Calculated properties

Q: What does DFT-PBEsol give for InAlP2 [P3m1] (+1.6% biaxial strain in the (0001) plane)?
A: The strain normal to the (0001) plane is -0.823 %.

Task: estimate the DFT-PBEsol result for the titanium zirconium niobium nitride TiZr₂NbN₄ [P6̄m2].
Answer: elastic constant C33 581.6 GPa, elastic constant C44 116.0 GPa, Poisson's ratio (Hill average) 0.272, longitudinal speed of sound in a polycrystal 8.196 km/s, transverse speed of sound in a polycrystal 4.587 km/s and elastic Debye temperature 687.7 K

Q: What does PET-OMAD-S (machine-learned potential) give for the Y-Tl-Zn compound Y₃TlZn₂ [P3̄m1]?
A: The shear modulus (Hill average) is 28.18 GPa, the Young's modulus (Hill average) is 73.24 GPa, the highest zone-centre vibration of the computed cell is 155.7 cm⁻¹, the energy of mixing from YTl and YZn in the Pm-3m structure is -1.818 meV/atom, the Poisson's ratio (Hill average) is 0.299 and the longitudinal speed of sound in a polycrystal is 3.715 km/s.

Task: estimate the DFT-PBEsol result for ZnSiN₂ [P3m1] (under an applied pressure of 4.5 GPa).
Answer: volume 10.2 Å³ per atom

Task: estimate the AM05 result for GaBPSb [P3m1].
Answer: energy of formation -0.03 eV per atom

Task: estimate the PET-OMAD-S (machine-learned potential) result for rock-salt MgO (+1% (111) biaxial strain).
Answer: energy relative to the unstrained cell 2.264 meV/atom and mean in-plane stress, positive in tension 3.816 GPa

Task: estimate the DFT-PBEsol result for rock-salt TaC (+0.5% (001) biaxial strain).
Answer: resistivity at 300 K 15.8 μΩ cm
Measurements on unstrained TaC (NaCl type, Fm-3m) find a resistivity of 30 μΩ cm.

Q: What does DFT-PBEsol give for A15 Nb₃Os?
A: The electron-phonon coupling constant λ is 0.549 and the electrons' mean free path at 300 K is 4.741 nm.